1. SiO2/Si(001) (model 3), Si atom (bonded to 1 F at 1.61 Å and 3 Si at 2.31 to 2.37 Å; bonded to the added F; 0.9 Å into the Si from the interface) at a Si dangling bond (backed by three Si, a centre of the Pb family) with added F (charge 0; 0.5 Å into the Si from the interface) in a stack: PBEsol ΔSCF on HSE06 geometries (remark: atoms' shifts narrowly missed their lab check; one small model of the interface; the frozen core made Si's shifts 12% too large in test molecules) Si 2p binding energy shift with respect to the average in the interior of defect-free silicon 0.86 eV, Si 2p binding energy shift due to initial-state effects, relative to the line averaged over the silicon interior before the defect is introduced 0.45 eV, Si 2p BE shift due to core-hole screening, relative to the mean line inside the Si in the absence of the defect 0.41 eV
2. c-silicon, interstitial Cl next to a substitutional Sb atom, charge 0, atom: Si with 1 Cl at 2.08 Å and 3 Si at 2.32 to 2.34 Å, 2.1 Å from the defect: r²SCAN ΔSCF (remark: such values missed their lab check; one k-point can split like atoms by about 0.3 eV; the frozen core may make Si's shifts 10 to 20% too large) Si 2p BE shift vs. pristine crystal 0.40 eV, initial-state Si 2p binding-energy shift with respect to the pristine crystal 0.42 eV, screening contribution to the Si 2p binding-energy shift with respect to the pristine crystal -0.02 eV
3. nitrided SiO2 layer on the basal faces of 4H-SiC, Si atom (bonded to 2 O at 1.61 to 1.82 Å and 2 N at 1.71 to 1.73 Å; 2.4 Å from the defect's centre; 1.6 Å into the amorphous SiO2 from the interface at the Si face (0001) of 4H-SiC) at an O vacancy (charge +2; 3.0 Å into the amorphous SiO2 from the interface at the Si face (0001) of 4H-SiC) in a stack: PBEsol ΔSCF on HSE06 geometries (remark: atoms' shifts narrowly missed their lab check; one small model of the interface; the frozen core made Si's shifts 12% too large in test molecules) EB(Si 2p, with defect) − EB(Si 2p, same atom without defect) 1.78 eV, Si 2p core-level shift in the initial-state approximation, with respect to the same atom in the absence of the defect 1.97 eV, contribution of final-state screening to the silicon 2p XPS shift compared with the same atom without the defect -0.19 eV